Pt7Al [Fm-3m]; GFN1-xTB (tight binding); mean atomic volume: 16.3 Å³/atom